## CoO$_{6}$Sr$_{2}$Te in P2$_{1}$/c
Boltzmann equation in r²SCAN+U results
relative contribution of phonon coherences to the lattice thermal conductivity at 300 K (BTE, r2SCAN+U): 14.39 %
mean relative phonon linewidth at 300 K (BTE, r2SCAN+U): 2.91 %